Simulation summary

When Rb2CdHf3O8 (space group R3m) is calculated with r2SCAN, the electrons per atom (filled shells, Rb 4p) is 6.0, the band centre from the valence band top (filled shells, Rb 4p) is -9.45 eV, the electrons per atom (filled shells, Cd 4d) is 9.9, the band centre from the valence band top (filled shells, Cd 4d) is -6.35 eV, the electrons per atom (filled shells, Hf 5d) is 1.7 and the band centre from the valence band top (filled shells, Hf 5d) is -3.03 eV.

We ran r2SCAN+U on Ni3OF5 (space group P1) and found that its electrons per atom (filled shells, Ni 3d) is 8.1, its band centre from the valence band top (filled shells, Ni 3d) is -2.37 eV, its electrons per atom (filled shells, O 2p) is 4.8, its band centre from the valence band top (filled shells, O 2p) is -2.98 eV, its electrons per atom (filled shells, F 2p) is 5.7 and its band centre from the valence band top (filled shells, F 2p) is -3.76 eV.

We ran r2SCAN on AuZr6N4 (space group Cmcm) and found that its electrons per atom (filled shells, Au 5d) is 9.4, its band centre from the Fermi level (filled shells, Au 5d) is -5.61 eV, its electrons per atom (filled shells, Zr 4d) is 2.7, its band centre from the Fermi level (filled shells, Zr 4d) is -3.16 eV, its electrons per atom (filled shells, N 2p) is 4.1 and its band centre from the Fermi level (filled shells, N 2p) is -5.11 eV.

When K3YU2O9 (space group P-3m1) is calculated with r2SCAN, the electrons per atom (filled shells, K 3p) is 6.0, the band centre from the valence band top (filled shells, K 3p) is -11.79 eV, the electrons per atom (filled shells, Y 4d) is 1.2, the band centre from the valence band top (filled shells, Y 4d) is -2.27 eV, the electrons per atom (filled shells, U 6d) is 1.8 and the band centre from the valence band top (filled shells, U 6d) is -2.95 eV.

When K3Ce2HgS6 (space group C2/m) is calculated with r2SCAN+rVV10, the electrons per atom (filled shells, K 3p) is 6.0, the band centre from the Fermi level (filled shells, K 3p) is -13.82 eV, the electrons per atom (filled shells, Ce 5d) is 2.0, the electrons per atom (filled shells, Ce 4f) is 1.1, the band centre from the Fermi level (filled shells, Ce 4f) is -0.89 eV and the electrons per atom (filled shells, Hg 5d) is 9.9.

When LaZn2GaGe (space group Imm2) is calculated with r2SCAN, the electrons per atom (filled shells, Ge 4p) is 3.2 and the band centre from the Fermi level (filled shells, Ge 4p) is -3.36 eV.

When open-framework silicon (Si24) is calculated with r2SCAN, the electrons per atom (filled shells, Si 3p) is 2.8 and the band centre from the valence band top (filled shells, Si 3p) is -3.38 eV.

We ran r2SCAN+rVV10 on MgIn2SnBr6 (space group R3) and found that its electrons per atom (filled shells, In 5s) is 2.0, its band centre from the valence band top (filled shells, In 5s) is -2.16 eV, its electrons per atom (filled shells, In 5p) is 0.8, its electrons per atom (filled shells, Sn 5s) is 2.0, its band centre from the valence band top (filled shells, Sn 5s) is -4.82 eV and its electrons per atom (filled shells, Sn 5p) is 1.4.

When TlPu2F8 (space group C2/m) is calculated with r2SCAN+U, the electrons per atom (filled shells, Tl 6s) is 1.9, the band centre from the Fermi level (filled shells, Tl 6s) is -3.62 eV, the electrons per atom (filled shells, Tl 6p) is 0.3, the band centre from the Fermi level (filled shells, Tl 6p) is -5.52 eV, the electrons per atom (filled shells, Pu 6d) is 1.0 and the band centre from the Fermi level (filled shells, Pu 6d) is -6.17 eV.

When AgPbAsTe3 (space group P21/m) is calculated with r2SCAN+rVV10, the electrons per atom (filled shells, As 4s) is 1.9, the band centre from the valence band top (filled shells, As 4s) is -10.57 eV, the electrons per atom (filled shells, As 4p) is 3.0, the band centre from the valence band top (filled shells, As 4p) is -3.96 eV, the electrons per atom (filled shells, Te 5s) is 1.8 and the band centre from the valence band top (filled shells, Te 5s) is -10.86 eV.

When Sr2Ag3AuIn4 (space group P-4m2) is calculated with r2SCAN, the electrons per atom (filled shells, Ag 4d) is 9.8, the band centre from the Fermi level (filled shells, Ag 4d) is -5.14 eV, the electrons per atom (filled shells, Au 5d) is 9.7, the band centre from the Fermi level (filled shells, Au 5d) is -4.69 eV, the electrons per atom (filled shells, In 5s) is 1.4 and the band centre from the Fermi level (filled shells, In 5s) is -5.51 eV.

When Tl4AtCl3 (space group Cmmm) is calculated with r2SCAN+rVV10, the electrons per atom (filled shells, Tl 6s) is 1.9, the band centre from the valence band top (filled shells, Tl 6s) is -4.14 eV, the electrons per atom (filled shells, Tl 6p) is 0.8, the electrons per atom (filled shells, At 6p) is 5.1, the band centre from the valence band top (filled shells, At 6p) is -1.63 eV and the electrons per atom (filled shells, Cl 3p) is 5.5.

When Li4Ho3TmS8 (space group R-3m) is calculated with r2SCAN, the electrons per atom (filled shells, Ho 5d) is 1.9, the electrons per atom (filled shells, Tm 5d) is 1.8, the electrons per atom (filled shells, S 3p) is 4.9 and the band centre from the valence band top (filled shells, S 3p) is -1.82 eV.

When CsKGa2H8 (space group R-3) is calculated with r2SCAN, the electrons per atom (filled shells, Cs 5p) is 6.0, the band centre from the valence band top (filled shells, Cs 5p) is -6.27 eV, the electrons per atom (filled shells, K 3p) is 6.0, the band centre from the valence band top (filled shells, K 3p) is -11.75 eV, the electrons per atom (filled shells, Ga 4s) is 0.9 and the band centre from the valence band top (filled shells, Ga 4s) is -5.00 eV.

When La3Mn2Sn7 (space group Cmmm) is calculated with r2SCAN, the electrons per atom (filled shells, Sn 5s) is 1.4, the band centre from the Fermi level (filled shells, Sn 5s) is -7.48 eV, the electrons per atom (filled shells, Sn 5p) is 2.7 and the band centre from the Fermi level (filled shells, Sn 5p) is -2.70 eV.

When V4GaSnN2 (space group P-6m2) is calculated with r2SCAN, the electrons per atom (filled shells, V 3d) is 3.8, the band centre from the Fermi level (filled shells, V 3d) is -2.45 eV, the electrons per atom (filled shells, Ga 4s) is 1.2, the band centre from the Fermi level (filled shells, Ga 4s) is -6.47 eV, the electrons per atom (filled shells, Ga 4p) is 2.3 and the band centre from the Fermi level (filled shells, Ga 4p) is -3.09 eV.

We ran r2SCAN on Y2PtAl6Ge4 (space group R-3m) and found that its electrons per atom (filled shells, Ge 4s) is 1.3, its band centre from the Fermi level (filled shells, Ge 4s) is -9.43 eV, its electrons per atom (filled shells, Ge 4p) is 3.2 and its band centre from the Fermi level (filled shells, Ge 4p) is -3.44 eV.

We ran r2SCAN on Y2Sc3Se6 (space group C2/m) and found that its electrons per atom (filled shells, Y 4d) is 2.1, its electrons per atom (filled shells, Sc 3d) is 1.8, its band centre from the Fermi level (filled shells, Sc 3d) is -3.42 eV, its electrons per atom (filled shells, Se 4p) is 4.7 and its band centre from the Fermi level (filled shells, Se 4p) is -4.57 eV.

We ran r2SCAN on Hf3Ni12Ga (space group P4/mmm) and found that its electrons per atom (filled shells, Hf 5d) is 3.3, its band centre from the Fermi level (filled shells, Hf 5d) is -3.30 eV, its electrons per atom (filled shells, Ni 3d) is 8.9, its band centre from the Fermi level (filled shells, Ni 3d) is -2.04 eV, its electrons per atom (filled shells, Ga 4s) is 1.3 and its band centre from the Fermi level (filled shells, Ga 4s) is -7.46 eV.

When TlIn4Cl5 (space group I4/m) is calculated with r2SCAN+rVV10, the electrons per atom (filled shells, Cl 3p) is 5.4 and the band centre from the valence band top (filled shells, Cl 3p) is -3.47 eV.

We ran r2SCAN on rock-salt cuprous chloride and found that its electrons per atom (filled shells, Cu 3d) is 9.9, its band centre from the valence band top (filled shells, Cu 3d) is -1.21 eV, its electrons per atom (filled shells, Cl 3p) is 5.6 and its band centre from the valence band top (filled shells, Cl 3p) is -5.52 eV.

When SrMg2Au4Al (space group R-3m) is calculated with r2SCAN, the electrons per atom (filled shells, Au 5d) is 9.8, the band centre from the Fermi level (filled shells, Au 5d) is -5.13 eV, the electrons per atom (filled shells, Al 3p) is 2.9 and the band centre from the Fermi level (filled shells, Al 3p) is -4.26 eV.

When NdCl3·6H2O (space group P2/c) is calculated with r2SCAN+rVV10, the electrons per atom (filled shells, Nd 5d) is 1.1, the band centre from the valence band top (filled shells, Nd 5d) is -2.69 eV, the electrons per atom (filled shells, O 2p) is 5.0, the band centre from the valence band top (filled shells, O 2p) is -3.47 eV, the electrons per atom (filled shells, H 1s) is 0.4 and the band centre from the valence band top (filled shells, H 1s) is -6.16 eV.

We ran r2SCAN on Ta2VCr3 (space group R-3m) and found that its electrons per atom (filled shells, Ta 5d) is 3.9, its band centre from the Fermi level (filled shells, Ta 5d) is -2.31 eV, its electrons per atom (filled shells, V 3d) is 3.9, its band centre from the Fermi level (filled shells, V 3d) is -1.98 eV, its electrons per atom (filled shells, Cr 3d) is 5.2 and its band centre from the Fermi level (filled shells, Cr 3d) is -2.06 eV.